crystal & symmetry & system & method & volume [Å^3/atom] \\
\hline
C12H4F4Cl2O2 & P-1 & - & PET-MAD-S 1.6+D3(BJ) (machine-learned potential) & 12.5 \\
Al2Ru & Pnma & - & HSE06 & 13.7 \\
YAlCl6 & C2 & -2% biaxial strain in the (001) plane & rev-vdW-DF2 & 24.9 \\
BaCa3Au6Cu2 & R3m & - & r²SCAN & 21.1 \\